First-principles data

amorphous indium gallium oxide with an atomic In:Ga ratio of 1:1, In atom (bonded to 5 O; to 6 O without the defect; 2.76 Å from the defect) at an O vacancy holding one H (charge +1; as H on metal; the missing O was bonded to 2 In and 1 Ga; nearest metals Ga at 1.7 Å, In at 2.1 Å, In at 2.8 Å, Ga at 3.1 Å and Ga at 3.2 Å)
functional: r2SCAN
remark: not checked against measurements; a learned potential made the glass; without the cell's charged background, about 0.2 eV higher per unit of positive charge; with the core hole its sign may differ
initial-state ΔBE(In 1s) vs. the In mean in the defect-free film: 0.28 eV
initial-state chemical shift of the In 1s XPS binding energy from the same atom's defect-free value: 0.32 eV

surface reaction CH3C(O)O_ads → CH2C(O)O_ads + H_ads on single-crystal Mo(111)
functional: harmonic transition-state theory on rev-vdW-DF2
remark: this method missed its lab check on barriers
log10 of the forward rate coefficient in s⁻¹ at 200 °C: 4.5
log10 of the forward rate coefficient in s⁻¹ at 300 °C: 5.8
log10 of the forward rate coefficient in s⁻¹ at 400 °C: 6.7
log10 of the backward rate constant in site⁻¹ s⁻¹ at 300 °C and unit coverages: 2.3

amorphous Si3N4 with 4.3×10¹⁴ cm⁻² NH2 and 4.3×10¹⁴ cm⁻² NH, reaction N-H* + HfCp2Me2 → N-Hf(C5H5)2Me* + CH4 (HfCp2Me2 = bis(cyclopentadienyl)dimethylhafnium) at a full inhibitor layer of acetic acid (bound by AcOH + NH2* → C2H3O2* + NH3; 4.3 per nm²), less one molecule per cell,, 1.16 nm² cell, gas at 10 Pa
functional: transition-state theory on HSE06-D3(BJ)//r2SCAN+rVV10
remark: not checked against measurements; its edge-sharing tetrahedra may be unusually reactive; one patch of a glass that a learned potential made; the slab has a lower form; with estimated vibrations
log10 of net reaction events per site per second at 150 °C, disregarding competing reactions: -12.4
log10 of net reaction events per site per second at 250 °C, disregarding competing reactions: -10.7
log10 of net reaction events per site per second at 350 °C, disregarding competing reactions: -9.5

initially bare bixbyite In2O3(111) surface after replacement of 10.1 O/nm² with F (2 F per O replaced), reaction O(surface) + 2 HF(g) → 2 F(surface) + H2O(g), 1.78 nm² cell
functional: rev-vdW-DF2//r2SCAN+rVV10
remark: not checked against measurements; a rebuilt layer, which a real surface needn't reach
mean energy of reaction for building up this coverage from zero: -1.18 eV
average ΔE of reaction over the coverage range from 6.8 per nm² to the present coverage: -0.85 eV

orthorhombic HfO2 (Pca21, No. 29) with 12.5% of its cations replaced by Y, one (001) cation plane being filled before the adjacent one is started, and 3.12% of its O sites left vacant to balance the charge, stress-free, Hf28Y4O62 cell
functional: r2SCAN+rVV10
remark: a more distorted form of the stress-free polar phase is lower
mean Born dynamical charge of Y: 3.95 e
mean Born dynamical charge of Hf: 5.14 e
mean Born dynamical charge of O: -2.58 e

hydroxylated α-Al2O3(0001), with 15.3 bridging OH per nm², reaction O-H* + ZrCl4 → O-ZrCl3* + HCl (first ligand exchange), 1.37 nm² cell
functional: RPBE//r2SCAN+rVV10
remark: not checked against measurements; other bonds change too
reaction energy from separated reactants to separated products: -0.41 eV
product-complex energy relative to the separated reactants (products adsorbed, not yet desorbed): -0.54 eV
desorption energy of the gas-phase product: 0.13 eV

surface reaction IrO(CH2CHCH2)_ads → Ir(CH2CHCH2)_ads + O_ads on single-crystal Ir(111)
functional: r2SCAN+rVV10//rev-vdW-DF2
remark: this method puts whole depositions too far uphill
ΔE of reaction with adsorbates at infinite separation: -0.25 eV

adsorbed Mo[N(CH3)2]3 on the silicon-terminated (110) surface of Mo5Si3
functional: rev-vdW-DF2
r_max(C–N), adsorbate-internal bonds: 1.48 Å

the aqueous cleavage of the Hf-O bond of Hf(OH)2F-OHf(OH)3 (a cluster model of HfO2) by H2O2 (keeping its O-O bond), 3 further explicit waters, etchant at 1 mol/L, an alternative to the lowest path found, a path on which the metal first binds the new group
functional: PBE0-D3(BJ)/SMD//B3LYP-D4
remark: this method missed its lab check; rough, as a constrained structure stands in for a saddle; the metal has fewer neighbors than in many solids, so may react far more easily than its film; the metal may hold too few waters; ωB97M-V's barriers on metals are below measured ones; forms with a further bridge, which can be much lower, were left out
Gibbs free energy barrier at 25 °C (largest rise from the reactants or any preceding minimum): 51.4 kJ/mol

bare C54-TiSi2(001), MoCl5 adsorbed on a full inhibitor layer of trimethoxy(propyl)silane (bound by Si(nPr)(OMe)3 → SiC5H13O2* + CH3O*; 1.3 per nm²), 1.57 nm² cell
functional: transition-state theory on optB88-vdW//r2SCAN+rVV10
remark: not checked against measurements; the inhibitors move aside, over an unknown barrier; the slab has a lower form; with estimated vibrations
Arrhenius activation energy for molecular desorption (400 °C): 4.96 eV
log10 k_des (k_des in s⁻¹) for desorption of the intact molecule at 250 °C: -28.4
log10 k_des (k_des in s⁻¹) for desorption of the intact molecule at 400 °C: -17.7
log10 k_des (k_des in s⁻¹) for desorption of the intact molecule at 550 °C: -11.0

the gas-phase dissociation MoO2(OMe)2⁺ → MoO2(OMe)⁺ + OCH3
functional: ωB97M-V//ωB97X-D3(BJ)
remark: not checked against measurements
D(0 K): 2.54 eV

amorphous ZrO2 on amorphous Al2O3, O atom (bonded to 3 Al at 1.81 to 1.83 Å; 2.4 Å from the defect's centre; 3.9 Å into the amorphous Al2O3 from the interface) at an O vacancy (charge 0; 5.2 Å into the amorphous Al2O3 from the interface) in a stack
functional: HSE06 ΔSCF
remark: atoms' shifts narrowly missed their lab check; one small model of the interface; includes this model's interface dipole
O 1s XPS peak shift toward higher binding energy from the average position inside the amorphous ZrO2 before the defect is introduced: 0.98 eV

initially bare MgO(100), after adsorbing 0.7 HCl per nm², 1.41 nm² cell
functional: r2SCAN+rVV10
mean net atomic charge (Bader) before modification, surface O that gains 1 added H neighbours: -1.74 e
average Bader charge on surface O atoms with 1 added H, after surface modification: -1.57 e
⟨d(O–Mg)⟩ of the intact back bonds before modification for surface O bonded to 1 of the added H atoms: 2.103 Å
mean O–Mg back-bond length after modification, intact back bonds of surface O bonded to 1 added H: 2.212 Å

a single Co adatom on Cu(100) with Al in a quarter of its top layer
functional: RPBE
remark: the same calculation in r2SCAN+rVV10 missed its lab check on metal adatoms; the added element's arrangement is assumed
energy change on adsorbing an isolated atom on the surface (negative if bound): -2.829 eV

gas-phase reaction InH2(iPr) → InH + C3H8
functional: ωB97M-V
remark: a structure keeps a stray imaginary mode
size of the imaginary frequency along the reaction coordinate at the transition state: 1254 cm-1
In···H separation in the TS structure for the bond undergoing scission: 1.669 Å
In···C separation in the TS structure for the bond undergoing scission: 2.521 Å
dTS(C-H), forming bond: 1.872 Å

Sr on the Hf sublattice paired with a missing O atom at the 180° ferroelectric domain wall on (010) in polar orthorhombic (Pca2₁) HfO2, with the tetragonal pattern kept and the polar layers in register, charge 0, defect at (0, 0, 0) and (0.25, -0.25, -0.25) of the non-polar parent's cell, 3-fold O site, one defect per 53 Å² of wall, wall moving with oxygen staying in its cation tetrahedron
functional: LDA on r2SCAN+rVV10 geometries
remark: not checked against measurements
domain-wall motion barrier without the defect, for the same wall area: 0.191 eV

SiC (P63mc, #186), (0001) cleavage with H occupying interstitial sites on the fracture plane, 4H polytype, 24.4 H per nm² or 2 per primitive cell of the plane, neutral cell, cut between atomic planes 1.89 Å apart, with Si outermost on one side and C on the other
functional: r2SCAN
remark: the guests by themselves already part the crystal
normal traction Tn at rigid opening δ = 2.2 Å: 0.14 GPa

amorphous indium gallium oxide with an atomic In:Ga ratio of 1:2, O atom (neighbours Ga at 1.89 Å (which has 4 O), Ga at 1.94 Å (3 O), In at 2.23 Å (5 O), In at 2.24 Å (6 O); 2.74 Å from the defect) at an O vacancy (charge +1; the missing O was bonded to 3 Ga; nearest metals Ga at 1.8 Å, Ga at 2.3 Å, Ga at 2.7 Å, Ga at 2.9 Å and Ga at 3.0 Å)
functional: LAK on r2SCAN geometries
remark: not checked against measurements; a learned potential made the glass; it may ionize in a larger cell; this form is never the stable one in HSE06
¹⁷O isotropic hfcc: -70.2 MHz
¹⁷O HFC tensor principal value of least magnitude: -62.3 MHz
intermediate-magnitude principal value of the ¹⁷O hyperfine tensor: -62.4 MHz
principal ¹⁷O HFCC (largest in magnitude): -85.8 MHz

amorphous In-Ga-Zn-O (In:Ga:Zn = 4:2:3), In atom (neighbours O at 2.02, 2.14, 2.16, 2.20 and 2.24 Å; nearest metal Zn at 2.99 Å; 2.41 Å from the defect) at an O vacancy (charge +1; the missing O was bonded to 4 In; nearest metals In at 2.2 Å, In at 2.3 Å, In at 2.4 Å, In at 2.5 Å and In at 3.2 Å)
functional: r2SCAN
remark: a learned potential made the glass; it may ionize in a larger cell; this form is never the stable one in HSE06
l = 0 component of the spin population in the atom's PAW augmentation sphere: 0.018 electrons
p-projected spin density integrated over the atomic PAW sphere: 0.011 electrons
spin-up minus spin-down d occupation in the atom's PAW sphere: 0.003 electrons

α-cristobalite SiO2(101) with 4.9 Si-H per nm², etch step (*O)3SiH + HF(g) + HF(g) → (*O)3SiF + HF(g) + H2(g) (HF replacing H, with a second HF as the proton's relay), 1.63 nm² cell
functional: r2SCAN+rVV10
change in zero-point energy from the adsorbed reactant to the transition state: -0.11 eV
ZPE(TS) − ZPE(separated reactants): 0.04 eV
ΔZPE for co-adsorption of both molecules prior to reaction: 0.16 eV
ZPVE term in ΔEr (sep. reactants → sep. products): -0.14 eV

gas-phase dissociative electron attachment e⁻ + AlCl(NMe3) → Al(NMe3) + Cl⁻
functional: r2SCAN-D4//ωB97X-D3(BJ)
remark: not checked against measurements
Eth (thermochemical, 0 K): 1.54 eV

gas-phase reaction CH3NHCH2CH2N(CH3)CH3 → CH3N(CH2)CH3 + CH3NHCH2
functional: a collision-limit estimate on CCSD(T)//PBE0-D3(BJ) with Lindemann falloff
remark: not checked against measurements
upper bound on the rate constant as log10(k/s⁻¹), 300 °C, 100 Pa N2: -7.1

wurtzite ZnO with Ca on 8.33% of the cation sites, (0001) film at 0% biaxial strain, one quasi-random Zn44Ca4O48 cell
functional: r2SCAN
remark: not checked against measurements
thickness coupling coefficient kt²: 11.4 %

amorphous In-Ga-Zn oxide (In:Ga:Zn = 2:1:2), O atom (bonded to 3 In and 1 Ga; 2.97 Å from the defect) at interstitial H (charge -1; as a hydroxyl; nearest metals Zn at 2.4 Å, In at 2.5 Å, Zn at 2.7 Å, Zn at 2.7 Å and In at 2.9 Å)
functional: r2SCAN
remark: not checked against measurements; a learned potential made the glass; metals trap two of the electrons, and in HSE06 such forms are almost never as stable as charge +1; includes a lasting rearrangement of the glass; without the cell's charged background, about 0.2 eV higher per unit of positive charge; with the core hole its sign may differ
initial-state ΔBE(O 1s) vs. the O mean in the defect-free film: 0.28 eV
initial-state chemical shift of the O 1s XPS binding energy from the same atom's defect-free value: 0.10 eV

CHCHCHCCHCHC* + O* → CCHCHCCHCHC* + OH* step on the (211) surface of Rh
functional: rev-vdW-DF2
TS C···H distance (bond cleavage): 1.34 Å
dTS(H-O), forming bond: 1.25 Å
TS imaginary mode frequency with a frozen slab (absolute value): 1373 cm-1
q_ads(TS), net Bader charge: -1.38 e
ZPE difference between transition state and initial state: -0.11 eV

clean c-TaN(100) with a distorted structure, surface Ta atom (bonded to 5 N, and to C of the adsorbate; 0.6 Å below the adsorbate-free surface's top heavy atom; one of 2 alike) beside intact adsorbed hexafluoroacetylacetone (enol), coverage 0.65 per nm²
functional: r2SCAN ΔSCF on r2SCAN+rVV10 geometries
remark: its lab check passed, but had no case like this; the thin slab distorts; the surface is metastable, as it has a lower form; the slab is probably too thin, so it may be 0.4 eV off
Ta 4f7/2 core-level shift with respect to the substrate line: -0.21 eV
Ta 4f7/2 XPS shift due to initial-state effects, measured from the substrate's own peak: -0.30 eV
core-hole screening contribution to the Ta 4f7/2 BE shift relative to the substrate signal: 0.09 eV

amorphous In-Ga-Zn-O (In:Ga:Zn = 2:1:1), O atom (bonded to 3 In; 2.88 Å from the defect) at interstitial H (charge -1; as H on metal; nearest metals In at 1.9 Å, In at 2.0 Å, Ga at 3.2 Å, Ga at 3.3 Å and In at 3.3 Å)
functional: r2SCAN
remark: such values missed their lab check; a learned potential made the glass; usually not the lowest form at this charge
nuclear quadrupole coupling constant C_Q of ¹⁷O: 4.13 MHz
quadrupolar asymmetry: 0.60

adsorbate-free Al (111) facet, N atom (bonded to 2 C, and to Al of the surface) of intact adsorbed pyridine, coverage 0.91 per nm²
functional: PBEsol ΔSCF on r2SCAN+rVV10 geometries
remark: its lab check passed, but had no case like this
N 1s BE (vs. EF, one-point calibration to experiment): 399.45 eV

gas-phase electron-impact dissociative ionization Ru(N2) + e⁻ → N2⁺ + Ru + 2e⁻
functional: PBE0-D3(BJ)//ωB97X-D3(BJ)
remark: not checked against measurements; an atom's spin-orbit lowering may be too small
Eth (thermochemical, 0 K): 16.42 eV

gas-phase dissociative ionization e⁻ + SnMe2Br2 → SnMe2Br⁺ + Br + 2 e⁻
functional: ωB97M-V//ωB97X-D3(BJ)
remark: not checked against measurements
Eth (thermochemical, 0 K): 10.32 eV

HfZrO4 (P21), Ti on Zr's site, an ordered alloy
functional: G0W0@r2SCAN + r2SCAN relaxation energies
remark: less sure for a partly filled d or f shell; the host's gap may be too narrow; not converged with the cell's size; not checked against measurements
acceptor ionization energy (0/−): 3.88 eV

the gas-phase ion-pair formation e⁻ + MoCp2Cl → MoCp2⁺ + Cl⁻ + e⁻
functional: r2SCAN-D4//ωB97X-D3(BJ)
remark: not checked against measurements
Eth (thermochemical, 0 K): 5.83 eV